Within PET-OMAD-S (machine-learned potential), Cd2MgSeTe2 (space group Imm2) (remark: without LO-TO splitting) is found to have a highest optical phonon frequency at Γ of 261 cm⁻¹.
AlV5 (space group Cmmm) (at 15 GPa) was studied in DFT-PBEsol (remark: without LO-TO splitting), where its highest optical phonon frequency at Γ equals 436 cm⁻¹.
Within DFT-HSE06, NaAgYInI6 (space group R3) (+2% biaxial strain in the (0001) plane, other dimensions held) (remark: without LO-TO splitting) is found to have a highest optical phonon frequency at Γ of 152 cm⁻¹.
Within DFT-PBEsol, Ba2SeTe (space group R-3m) (on the lattice of Pb2SeTe) (remark: without LO-TO splitting) is found to have a highest optical phonon frequency at Γ of 154 cm⁻¹.
Tc2CaO8 (space group P-3m1) was studied in PET-OMat-S+D3(BJ) (machine-learned potential) (remark: without LO-TO splitting), where its highest optical phonon frequency at Γ equals 945 cm⁻¹.
Within DFT-PBEsol, HfMoSn2S8 (space group C2/m) (remark: without LO-TO splitting) is found to have a highest optical phonon frequency at Γ of 337 cm⁻¹.
Within HSE12s, Pd4Ag4Ge (space group I4/mmm) (remark: without LO-TO splitting) is found to have a highest optical phonon frequency at Γ of 184 cm⁻¹.
Within PBEsol+D3, LaHI2 (space group R3m) (remark: without LO-TO splitting) is found to have a highest optical phonon frequency at Γ of 950 cm⁻¹.
In3Cd2NaBa6 (space group Immm) was studied in DFT-r2SCAN (remark: without LO-TO splitting), where its highest optical phonon frequency at Γ equals 121 cm⁻¹.
Within DFT-PBEsol, ordered Mg0.6Zn0.4O (space group R-3m) (at 4 GPa) (remark: without LO-TO splitting) is found to have a highest optical phonon frequency at Γ of 662 cm⁻¹.
Ga6PtNiCo4 (space group I4/mmm) (at 5 GPa) was studied in DFT-r2SCAN (remark: without LO-TO splitting), where its highest optical phonon frequency at Γ equals 302 cm⁻¹.
Within PET-OMat-S (machine-learned potential), Cd2Ir3Zr2 (space group R-3m) (remark: without LO-TO splitting) is found to have a highest optical phonon frequency at Γ of 193 cm⁻¹.
Within PET-OMat-S (machine-learned potential), Co2NiGeSi2 (space group P4mm) (remark: without LO-TO splitting) is found to have a highest optical phonon frequency at Γ of 354 cm⁻¹.
AlCuNiZr (space group F-43m) (ε_biax = +1.5% in the (001) plane) was studied in DFT-PBEsol (remark: without LO-TO splitting), where its highest optical phonon frequency at Γ equals 291 cm⁻¹.
BiSbSeTe2 (space group P2/m) (under uniaxial strain of -1.5% in the [010] direction) was studied in rVV10 (remark: without LO-TO splitting), where its highest optical phonon frequency at Γ equals 159 cm⁻¹.
Co2ZrSr (space group P4/mmm) was studied in DFT-HSE06 (remark: doubtful; without LO-TO splitting), where its highest optical phonon frequency at Γ equals 190 cm⁻¹.
MgCs2H4 (space group I4/mmm) was studied in DFT-r2SCAN (remark: without LO-TO splitting), where its highest optical phonon frequency at Γ equals 1051 cm⁻¹.
Sn2PtS3Se3 (space group Cm) (at 2 GPa) was studied in rVV10 (remark: without LO-TO splitting), where its highest optical phonon frequency at Γ equals 306 cm⁻¹.
AlLa2Te (space group P4/mmm) was studied in PET-OMat-S (machine-learned potential) (remark: without LO-TO splitting), where its highest optical phonon frequency at Γ equals 187 cm⁻¹.
Zn3Hg2S4Se (space group R3m) was studied in Stillinger-Weber (force field) (remark: without LO-TO splitting), where its highest optical phonon frequency at Γ equals 452 cm⁻¹.
SnCu4SiS6 (space group Cm) was studied in DFT-PBEsol (remark: without LO-TO splitting), where its highest optical phonon frequency at Γ equals 512 cm⁻¹.
Within DFT-PBEsol, Sc3Zn2Cd (space group P4/mmm) (remark: without LO-TO splitting) is found to have a highest optical phonon frequency at Γ of 216 cm⁻¹.
Within DFT-r2SCAN, CsZnBiF6 (space group P312) (remark: without LO-TO splitting) is found to have a highest optical phonon frequency at Γ of 436 cm⁻¹.
Al2Au3PdZr2 (space group P3m1) was studied in DFT-PBEsol (remark: without LO-TO splitting), where its highest optical phonon frequency at Γ equals 299 cm⁻¹.